Simulation summary

Calculations on Sc₃Cu₃SiGe₂ (P6̄2m) with DFT (PBEsol) yield an enthalpy of formation of -0.73 eV per atom.

With WC, we obtain for SrCa2Pd2 (P4/mbm) (remark: doubtful: it includes the strain energy of another functional's geometry) an enthalpy of formation of -0.56 eV per atom.

With DFT (PBEsol), we obtain for Sn2Si3C2Ge3 (I-4m2) an enthalpy of formation of 0.38 eV per atom.

Calculations on WTi₂Si₂C₅ (R3m) with vdW-DF-cx (remark: doubtful: it includes the strain energy of another functional's geometry) yield an enthalpy of formation of 0.02 eV per atom.

Calculations on Ga3PAsSb (Cmc21) with DFT (PBEsol) yield an enthalpy of formation of -0.24 eV per atom.

With AM05, we obtain for BaSrGa₄Te₈ (C222) (remark: doubtful: it includes the strain energy of another functional's geometry) an enthalpy of formation of -0.75 eV per atom.

Calculations on Ga₂Se₅ (C2/m) with DFT-LDA yield an enthalpy of formation of -0.38 eV per atom.

Calculations on MnFe5Ni (R3m) with MACE-MPA-0 (machine-learned potential) yield an enthalpy of formation of 0.07 eV per atom.

Calculations on NaLiBe2P2 (P-3m1) with DFT (PBEsol) yield an enthalpy of formation of -0.50 eV per atom.

Calculations on CaRhGeSi2 (I4mm) with SCAN+rVV10 (remark: doubtful: it includes the strain energy of another functional's geometry) yield an enthalpy of formation of -0.67 eV per atom.

With r2SCAN meta-GGA, we obtain for SrMg₆AlIn (P4mm) an enthalpy of formation of -0.14 eV per atom.

Calculations on Zr5RuFe4 (P4/mmm) with HSE06 hybrid DFT (remark: doubtful: it includes the strain energy of another functional's geometry) yield an enthalpy of formation of -0.05 eV per atom.